Relaxed structures from a DFT study of an O vacancy near the interface of orthorhombic HfO2(100) on amorphous Al2O3

They can include metastable forms and reference structures, such as a clean host or a free molecule. Learned potentials proposed many of the starting structures, and made any amorphous part.

A periodic cell (Al108Hf100O361, charge +1, net moment 1 μB), relaxed in HSE06:
569
Lattice="11.312 11.2991 0 -11.2096 11.2991 0 0 0 24.4026" pbc="T T T"
O -4.088 15.227 0.008
O 7.156 15.236 0.022
O 1.388 3.471 0.147
O -7.635 8.157 0.103
O 3.661 8.18 0.101
O -3.901 8.713 0.122
O -6.776 10.746 0.076
O 6.248 12.846 0.101
O -4.99 12.879 0.091
O 1.384 14.706 0.149
O -2.661 6.126 0.166
O 7.461 8.777 0.184
O -2.645 17.425 0.161
O -1.397 10.064 0.302
O -6.489 15.797 0.252
O 4.738 15.76 0.259
O 10.115 10.144 0.389
O 2.519 11.121 0.4
O -0.138 6.569 0.529
O -9.4 11.026 0.526
O -2.122 13.506 0.509
O 9.062 13.512 0.522
O -0.111 17.674 0.565
Hf -4.865 11.029 0.928
Hf 6.555 11.028 0.949
Hf 4.187 17.669 1.049
Hf -2.42 4.256 1.141
Hf 4.176 6.368 1.055
Hf -9.283 13.036 1.112
Hf 2.045 13.016 1.101
Hf -2.352 15.567 1.111
Hf -0.181 19.593 1.07
Hf -0.234 8.428 1.221
Hf 1.075 5.129 1.41
Hf -8.039 9.696 1.449
Hf 1.149 16.351 1.434
Hf -3.75 7.21 1.491
Hf 3.288 9.637 1.508
Hf -1.353 11.926 1.545
Hf -5.654 14.315 1.461
Hf 5.618 14.324 1.472
Hf -3.656 18.538 1.524
Hf 9.972 11.965 1.559
O -7.423 13.131 1.812
O 3.88 13.154 1.841
O 1.553 8.607 2.047
O -3.114 10.943 1.988
O 8.219 10.94 1.983
O 1.548 19.826 2.019
O -0.646 4.105 2.093
O -0.593 15.313 2.069
O -5.354 6.187 2.235
O 5.105 10.245 2.243
O 5.935 6.225 2.26
O -1.842 7.929 2.378
O -6.176 10.179 2.438
O 0.547 12.4 2.396
O -1.734 19.24 2.397
O 0.485 1.197 2.486
O 2.822 5.663 2.505
O -3.874 14.709 2.533
O 2.886 16.917 2.518
O 7.381 14.724 2.551
O 1.653 3.431 2.747
O -7.419 7.977 2.713
O -5.158 12.516 2.688
O 6.156 12.507 2.706
O -2.918 5.675 2.78
O 3.895 7.968 2.759
O -0.67 10.195 2.772
O 1.721 14.659 2.751
O -2.838 16.968 2.773
O -0.642 21.616 2.877
O 0.423 6.392 3.129
O -4.159 8.532 3.111
O 7.122 8.579 3.117
O -8.588 10.863 3.141
O 2.701 10.868 3.14
O -1.787 13.027 3.224
O 9.467 13.103 3.23
O 4.971 15.237 3.232
O -6.296 15.259 3.207
O 0.488 17.587 3.163
Hf -2.466 9.625 3.676
Hf 8.853 9.642 3.725
Hf -6.861 11.925 3.707
Hf 4.428 11.946 3.694
Hf -0.071 14.181 3.748
Hf -0.117 2.911 3.767
Hf 2.139 7.396 3.788
Hf -4.586 16.399 3.839
Hf 2.159 18.702 3.759
Hf -4.667 5.12 3.85
Hf 3.096 4.073 4.098
Hf -1.394 6.334 4.066
Hf 5.381 8.545 4.122
Hf -5.944 8.612 4.075
Hf 0.853 10.842 4.077
Hf -10.42 10.864 4.108
Hf -3.652 13.113 4.063
Hf 7.626 13.142 4.081
Hf 3.151 15.374 4.106
Hf -1.32 17.628 4.077
O 0.986 8.822 4.648
O -3.541 11.061 4.63
O 7.751 11.079 4.641
O -8.022 13.312 4.612
O 3.265 13.305 4.618
O 1.011 20.118 4.646
O -1.269 4.326 4.679
O -5.81 6.585 4.703
O 5.484 6.562 4.734
O -1.215 15.594 4.658
O 4.744 10.334 5.028
O 0.174 1.303 5.118
O 2.439 5.816 5.109
O -2.052 8.083 5.055
O -6.563 10.361 5.098
O 0.251 12.578 5.075
O 2.487 17.12 5.116
O -1.997 19.372 5.075
O -4.273 14.82 5.159
O 6.985 14.837 5.176
O -5.408 12.59 5.341
O 1.331 3.548 5.377
O -3.179 5.815 5.361
O -7.703 8.097 5.355
O 3.581 8.074 5.38
O -0.907 10.336 5.369
O 5.854 12.59 5.351
O 1.385 14.835 5.369
O -3.115 17.096 5.36
O -0.859 21.628 5.425
O -0.165 6.559 5.812
O -4.66 8.825 5.802
O 6.626 8.815 5.823
O 2.117 11.047 5.817
O -9.161 11.058 5.845
O -2.387 13.317 5.814
O 8.87 13.334 5.842
O -6.874 15.576 5.84
O 4.386 15.583 5.843
O -0.119 17.845 5.827
Hf -2.541 4.076 6.404
Hf 4.225 6.323 6.414
Hf -0.289 8.601 6.371
Hf -4.765 10.855 6.37
Hf 6.507 10.858 6.365
Hf -9.255 13.09 6.388
Hf 2.017 13.08 6.372
Hf -2.48 15.357 6.394
Hf 4.268 17.645 6.387
Hf -0.229 19.893 6.391
Hf 0.965 5.122 6.718
Hf -3.525 7.391 6.702
Hf 3.258 9.644 6.728
Hf -7.998 9.654 6.732
Hf -1.255 11.901 6.698
Hf 10.003 11.913 6.721
Hf -5.722 14.15 6.731
Hf 5.537 14.156 6.734
Hf 1.034 16.415 6.713
Hf -3.449 18.673 6.719
O -0.714 3.967 7.302
O -5.199 6.231 7.252
O 6.07 6.228 7.264
O 1.539 8.545 7.286
O -2.959 10.769 7.292
O 8.295 10.774 7.31
O -7.431 12.998 7.289
O 3.83 12.996 7.29
O -0.657 15.256 7.287
O 1.593 19.842 7.292
O 0.478 1.115 7.72
O 2.737 5.642 7.697
O -1.752 7.926 7.733
O 0.529 12.41 7.692
O -3.953 14.696 7.742
O 2.798 16.942 7.7
O -6.207 10.165 7.774
O 5.05 10.166 7.751
O 7.305 14.7 7.751
O -1.692 19.219 7.753
O 1.622 3.371 8.025
O -2.832 5.645 7.965
O -7.36 7.915 7.972
O 3.901 7.911 7.984
O -0.629 10.155 7.982
O -5.071 12.434 8.002
O 6.189 12.434 8.009
O 1.678 14.666 8.019
O -2.772 16.935 7.967
O -0.582 21.454 8.008
O 0.4 6.259 8.448
O 0.457 17.55 8.449
O -4.093 8.477 8.45
O 7.173 8.47 8.457
O -8.553 10.749 8.498
O 2.707 10.748 8.487
O -1.819 13.043 8.464
O 9.44 13.048 8.484
O -6.304 15.257 8.476
O 4.957 15.252 8.482
Hf -0.179 2.844 9.027
Hf -4.649 5.127 8.991
Hf 2.127 7.35 8.988
Hf -2.421 9.667 9.043
Hf -6.824 11.866 9.022
Hf 4.438 11.864 9.02
Hf -0.127 14.14 9.012
Hf -4.592 16.422 8.995
Hf 2.182 18.648 8.986
Hf 8.837 9.67 9.058
Hf -1.405 6.354 9.338
Hf -10.418 10.761 9.289
Hf 0.843 10.758 9.277
Hf -1.345 17.652 9.344
Hf 3.105 3.983 9.354
Hf -5.882 8.532 9.387
Hf 5.385 8.527 9.391
Hf -3.619 13.124 9.4
Hf 7.636 13.128 9.409
Hf 3.155 15.285 9.351
O -5.904 6.493 9.818
O 5.363 6.492 9.822
O 0.942 8.757 9.904
O -8.018 13.244 9.92
O 3.25 13.243 9.919
O 0.993 20.052 9.908
O -1.222 4.332 9.988
O -3.564 11.101 9.952
O 7.698 11.106 9.967
O -1.17 15.624 9.979
O 2.449 5.713 10.22
O 2.498 17.012 10.224
O 0.201 1.188 10.28
O 0.261 12.485 10.261
O -4.217 14.863 10.332
O 7.041 14.869 10.334
O -1.994 8.085 10.386
O -1.94 19.381 10.397
O -3.226 5.851 10.517
O -6.53 10.297 10.482
O 4.736 10.294 10.477
O -3.171 17.148 10.52
O -7.744 8.027 10.631
O 3.518 8.027 10.636
O -0.981 10.383 10.588
O 10.275 10.382 10.603
O 1.31 3.46 10.693
O -5.485 12.626 10.674
O 5.774 12.626 10.688
O 1.362 14.757 10.688
O -4.527 8.846 11.002
O 6.742 8.85 11.007
O -2.357 13.31 11.146
O -0.188 6.583 11.171
O -9.163 10.878 11.176
O 2.102 10.876 11.172
O 8.899 13.314 11.158
O -6.868 15.521 11.205
O 4.388 15.519 11.214
O -0.138 17.875 11.176
Hf -9.34 12.852 11.495
Hf 1.923 12.851 11.487
Hf -2.672 4.132 11.629
Hf 4.085 6.255 11.605
Hf -0.247 8.706 11.62
Hf -2.612 15.432 11.625
Hf 4.135 17.554 11.603
Hf -0.195 20.004 11.624
Hf -4.769 10.809 11.67
Hf 6.492 10.811 11.681
Hf 0.793 5.023 11.879
Hf -3.423 7.376 11.937
Hf 0.852 16.318 11.88
Hf -3.367 18.676 11.944
Hf -7.883 9.504 12.089
Hf 3.379 9.504 12.093
Hf -1.241 11.898 12.143
Hf 10.019 11.9 12.151
Hf -5.889 14.022 12.183
Hf 5.36 14.019 12.194
O -5.382 6.783 12.332
O 5.881 6.79 12.331
O -0.862 4.087 12.638
O -0.806 15.381 12.636
O 2.356 5.892 12.709
O -2.868 10.626 12.664
O 8.388 10.634 12.687
O -7.81 13.261 12.724
O 3.442 13.25 12.734
O 2.411 17.19 12.712
O 1.491 8.498 12.759
O 1.542 19.793 12.759
O 0.394 1.623 12.903
O 0.447 12.918 12.893
O -4.12 14.678 12.936
O 7.131 14.671 12.942
O -2.965 5.674 13.072
O -1.626 8.048 13.083
O -0.203 10.3 13.077
O -2.906 16.974 13.075
O -1.572 19.355 13.094
O -0.149 21.601 13.08
O -6.071 9.774 13.159
O 5.192 9.772 13.161
O -5.121 12.219 13.165
O 6.135 12.217 13.186
O -7.462 7.684 13.394
O 3.799 7.68 13.394
O -3.902 8.203 13.817
O 7.359 8.209 13.824
O -1.873 1.935 13.898
Al -0.342 2.95 13.924
O 1.355 3.856 13.877
Al -5.661 7.757 13.873
Al 5.6 7.766 13.87
O -8.414 10.406 13.87
O 2.851 10.402 13.879
O -1.817 13.232 13.891
Al -0.282 14.243 13.923
O 1.409 15.153 13.874
Al 2.096 7.134 14.013
Al -2.629 9.468 14.042
Al 2.148 18.432 14.014
Al 2.877 2.883 14.148
Al 8.627 9.474 14.062
O -6.809 15.074 14.1
O 4.445 15.054 14.119
Al 1.181 9.879 14.165
Al 2.918 14.164 14.164
Al 1.232 21.176 14.163
Al -3.315 14.013 14.333
Al 7.93 13.998 14.34
O 0.307 6.341 14.426
O 0.359 17.636 14.427
Al -3.617 5.71 14.708
Al -1.135 7.317 14.693
Al -3.556 17.01 14.713
Al -1.07 18.629 14.695
O -5.365 6.05 14.778
O 5.905 6.053 14.772
Al -4.854 11.636 14.795
Al 6.398 11.629 14.813
Al -7.074 9.917 14.975
Al 4.176 9.918 15
Al 4.454 5.141 15.166
O -3.529 10.514 15.216
Al 4.5 16.43 15.175
O 2.743 5.792 15.333
O 1.572 8.394 15.258
O 7.726 10.514 15.252
O 2.791 17.089 15.334
O 1.617 19.692 15.257
O -3.219 4.114 15.395
Al 0.955 4.939 15.372
O -1.278 9.009 15.352
O -3.142 15.417 15.405
Al 1.009 16.234 15.374
O -1.226 20.321 15.367
O -6.034 8.49 15.467
O 5.222 8.491 15.469
O -4.272 13.124 15.457
O 6.999 13.102 15.485
O -8.881 13.406 15.523
O 2.34 13.403 15.538
O -0.506 3.845 15.564
O -10.511 10.946 15.6
O 0.753 10.939 15.605
O -0.443 15.129 15.568
O -2.378 6.56 15.704
O -2.318 17.875 15.702
O -6.233 11.294 15.767
O 5.024 11.293 15.799
O -8.055 9.923 16.495
Al -0.322 9.93 16.543
O 3.199 9.922 16.52
Al -9.568 12.202 16.469
Al 1.662 12.204 16.505
Al -1.94 3.974 16.629
Al -1.866 15.245 16.648
Al -0.267 21.243 16.553
O 4.416 4.856 16.919
Al 2.175 8.619 16.919
Al -3.127 10.261 16.913
O 4.461 16.152 16.926
Al 2.237 19.92 16.912
Al -5.2 8.109 16.978
Al 6.074 8.115 16.972
Al 8.134 10.276 16.95
Al -3.937 13.292 17.147
O 1.145 5.223 17.192
Al 7.321 13.279 17.179
O 1.188 16.534 17.195
O -2.246 2.32 17.26
O -3.462 8.585 17.287
O 7.813 8.593 17.298
O -2.193 13.602 17.284
Al 2.899 5.651 17.424
O -4.664 6.426 17.413
O -1.529 10.839 17.397
O 9.741 10.873 17.423
Al 2.949 16.956 17.434
O -4.596 17.725 17.373
Al -6.946 10.978 17.456
Al 4.298 10.969 17.489
Al -2.756 6.846 17.618
Al -2.695 18.147 17.583
O 0.449 1.405 17.704
O 3.069 7.37 17.73
O -4.012 11.595 17.686
O 3.134 18.676 17.731
O 0.684 9.145 17.777
O 7.264 11.595 17.779
O -8.442 11.961 17.823
O 2.818 11.978 17.849
O 0.46 12.65 17.75
O 0.745 20.452 17.772
O -5.942 9.409 17.9
O 5.335 9.402 17.901
O -4.793 14.508 17.929
O 6.427 14.478 17.934
Al -5.31 16.144 17.878
Al 5.943 16.127 17.893
O -2.34 5.052 17.964
O -2.242 16.363 17.965
O -0.994 7.124 18.22
Al 10.107 12.508 18.18
Al -1.212 12.45 18.259
O -0.96 18.448 18.265
Al 0.208 5.845 18.567
Al 0.254 17.16 18.57
O -6.204 11.612 18.995
O 5.011 11.462 19.123
Al -9.599 12.42 19.121
Al 1.64 12.404 19.154
O 3.074 5.363 19.255
Al 0.005 8.318 19.262
O 3.13 16.654 19.258
Al 0.086 19.64 19.275
Al -4.38 11.454 19.409
O 1.256 18.313 19.446
O 1.189 7.008 19.471
Al 6.909 11.394 19.507
Al -6.288 9.228 19.588
Al 4.956 9.302 19.594
O -5.438 16.254 19.639
O -1.137 2.115 19.748
O 1.64 2.874 19.698
O -0.479 4.74 19.749
O -3.335 6.764 19.715
Al 3.035 7.261 19.696
O 1.695 14.166 19.707
O 5.834 16.224 19.655
O -3.345 18.091 19.651
Al 3.088 18.548 19.72
O -6.301 7.487 19.831
O 4.944 7.535 19.849
O -8.069 9.21 19.808
O 3.16 9.202 19.784
O -2.46 11.56 19.81
O -1.074 13.479 19.769
O -0.407 16.08 19.792
Al -2.287 5.126 19.93
O -10.762 11.172 19.921
O 0.457 11.153 19.948
Al -2.203 16.479 19.935
O 8.759 11.487 20.043
O -1.529 8.864 20.069
O -1.445 20.227 20.085
Al 3.014 3.907 20.199
Al 3.071 15.199 20.203
O -3.214 3.691 20.299
Al -5.016 6.439 20.318
Al 6.202 6.462 20.326
O -4.864 10.031 20.346
O 4.437 14.113 20.306
O -6.808 14.151 20.277
O -3.148 15.072 20.341
Al 0.054 3.21 20.379
O 6.419 9.97 20.437
Al -6.848 12.409 20.411
O 6.783 12.909 20.402
O -4.426 12.957 20.351
Al 0.128 14.54 20.398
Al -4.998 14.697 20.418
Al 6.252 14.66 20.437
Al -1.144 10.551 20.525
O -8.516 11.893 20.476
O 2.71 11.869 20.525
Al 4.395 12.371 20.515
Al 10.207 10.59 20.646
Al -2.657 13.343 20.608
Al 8.588 13.28 20.634
Al -9.24 10.242 20.706
Al 2.019 10.21 20.734
Al -2.455 19.027 20.904
O 0.833 20.242 20.945
O 0.757 8.95 20.983
Al -2.408 7.655 21.116
O -1.894 17.469 21.524
O -1.977 5.972 21.559
O 3.041 7.173 21.779
O 3.045 18.5 21.77
O 2.497 4.314 21.898
O -6.287 11.671 21.943
O 2.515 15.649 21.881
O -3.604 8.603 22.022
O 0.194 2.79 22.088
O -4.959 6.219 22.052
O 7.866 8.624 22.102
Al -5.077 10.323 22.079
O 4.933 11.628 22.068
O 0.252 14.078 22.102
O -4.828 17.563 22.056
Al 6.231 10.369 22.163
O -5.07 14.839 22.242
O -1.325 10.569 22.255
O 6.199 14.799 22.26
Al 0.289 8.115 22.433
O 2.811 10.032 22.378
O -8.519 10.138 22.379
O 10.307 10.503 22.396
O -2.528 13.371 22.39
O 8.745 13.388 22.404
O 0.497 17.713 22.449
Al 0.296 19.47 22.425
O 0.487 6.375 22.465
O -6.057 8.89 22.488
Al 2.148 5.91 22.628
O 5.344 8.883 22.579
Al 2.151 17.242 22.623
Al 3.644 8.522 22.765
Al -7.758 8.572 22.789
Al 1.761 3.021 22.885
O -1.435 7.996 22.876
Al 1.824 14.349 22.879
Al -4.804 7.749 23.065
Al 6.636 7.773 23.115
Al -7.617 11.489 23.12
Al 3.527 11.439 23.242
Al -1.248 6.024 23.285
Al -2.62 9.514 23.345
O -3.949 10.836 23.337
O 7.459 10.874 23.344
O 2.832 13.044 23.347
Al -4.025 13.794 23.293
Al 7.258 13.779 23.336
Al -1.192 17.366 23.303
O -1.258 19.314 23.34
Al -1.116 2.51 23.413
Al 8.868 9.574 23.417
O -8.484 12.971 23.393
Al -1.062 13.809 23.392
Al 6.05 16.249 23.387
Al -5.16 16.29 23.389
Al -0.16 10.663 23.545
O -1.249 15.566 23.708
O -1.232 4.262 23.787
O 0.74 9.15 23.798
O 1.007 20.279 23.792
Al 0.383 22.003 23.802
O -0.038 12.305 24.14
O -0.099 1.161 24.194
O -5.37 6.642 24.314
O 5.943 6.682 24.326
O 2.483 17.119 24.345
O 2.461 5.867 24.351
